Computed values

We ran SevenNet-0 (machine-learned potential) on ZnRbCO₃F (space group P-6m2) (remark: without LO-TO splitting) and found that its highest Γ-point phonon frequency is 1445 cm-1.

We ran r²SCAN-L on the Pd-Au-Ga compound PdAu₃Ga₆ (space group P3m1) (on the lattice of PdAu3Sn6) and found that its electronic density of states near the Fermi level (within about 0.2 eV) is 0.482 states/eV per atom.

We ran TM on the W-Ta-Mo-Ru compound WTaMoRu₅ (space group Cm) (remark: doubtful: it includes the strain energy of another functional's geometry) and found that its formation energy is -0.06 eV atom⁻¹.

When CdPbTeSe (space group P4/mmm) is calculated with PET-OMat-S (machine-learned potential) (remark: without LO-TO splitting), the highest Γ-point phonon frequency is 109 cm-1.